| Formula | Symmetry | Method | Cell volume per atom [A^3/atom] |
|---|---|---|---|
| ordered Nb0.25Ta0.75 | P4_2/mmc | HSE06 | 18.5 |